First-principles data

DFT (PBEsol) gives tetragonal YGeS in #129 a ΔEf of -1.44 eV/atom.

hybrid DFT (HSE06) predicts that tetragonal Al3Fe4Ta in #123 (remark: doubtful: it includes the strain energy of another functional's geometry) has a ΔEf of -0.02 eV/atom.

MS1 predicts that hexagonal trititanium aluminide in #194 (remark: doubtful: it includes the strain energy of another functional's geometry) has a ΔEf of -0.28 eV/atom. Experimentally, it has a formation enthalpy of -100.4 kJ/mol, or -0.2602 eV/atom (300 K).

OFR2 predicts that rhombohedral Mg9Ca2Ba in #166 (remark: doubtful: it includes the strain energy of another functional's geometry) has a ΔEf of -0.10 eV/atom.

r²SCAN+SOC gives trigonal AlW2NbN4 in #156 (remark: doubtful: it includes the strain energy of another functional's geometry) a ΔEf of -0.62 eV/atom.

hybrid DFT (HSE06) predicts that tetragonal YNbO4 in I41/a has a ΔEf of -3.37 eV/atom.

rSCAN gives Al2GeS in I-42d (remark: doubtful: it includes the strain energy of another functional's geometry) a ΔEf of -0.52 eV/atom.

DFT (r2SCAN) gives monoclinic GaPd6La2 in #12 a ΔEf of -0.85 eV/atom.

r²SCAN+SOC gives rhombohedral InZr6C in #148 (remark: doubtful: it includes the strain energy of another functional's geometry) a ΔEf of -0.37 eV/atom.

MS-PBEl gives tetragonal AuPtSc in #107 (remark: doubtful: it includes the strain energy of another functional's geometry) a ΔEf of -0.94 eV/atom.

rev-vdW-DF2 gives monoclinic MoWSe2Te2 in #12 a ΔEf of -0.36 eV/atom.

DFT (PBEsol) gives tetragonal Zr4HfN5 in #139 a ΔEf of -1.98 eV/atom.

DFT (PBEsol) predicts that tetragonal ZnAgHf in #107 has a ΔEf of -0.09 eV/atom.

revTPSS predicts that tetragonal SnCaS2 in #129 (remark: doubtful: it includes the strain energy of another functional's geometry) has a ΔEf of -1.36 eV/atom.

PET-OMat-S (machine-learned potential) gives monoclinic InScY2Na4Se8 in #12 a ΔEf of -1.44 eV/atom.

DFT (r2SCAN) gives tetragonal Fe3Ti2Sc in #123 a ΔEf of -0.10 eV/atom.

SevenNet-0 (machine-learned potential) predicts that monoclinic CdPb4Se2STe2 in #8 has a ΔEf of -0.48 eV/atom.

DFT-LDA gives monoclinic Mo2Se3Te in #10 (remark: doubtful: it includes the strain energy of another functional's geometry) a ΔEf of -0.62 eV/atom.

DFT-LDA predicts that tetragonal PtRuHfSi2 in #119 (remark: doubtful: it includes the strain energy of another functional's geometry) has a ΔEf of -0.82 eV/atom.

r²SCAN+SOC predicts that tetragonal PdBaTe in #109 (remark: doubtful: it includes the strain energy of another functional's geometry) has a ΔEf of -1.34 eV/atom.

hybrid DFT (HSE06) predicts that tetragonal ZnNbTi2 in #139 (remark: doubtful: it includes the strain energy of another functional's geometry) has a ΔEf of -0.04 eV/atom.

rVV10 gives trigonal PtHf2S4Se2 in #156 a ΔEf of -1.19 eV/atom.

DFT (PBEsol) predicts that orthorhombic MoUB4 in #65 has a ΔEf of -0.54 eV/atom.

r²SCAN+D3(BJ)+SOC gives Cs2KI3 in P-3m1 a ΔEf of -1.93 eV/atom.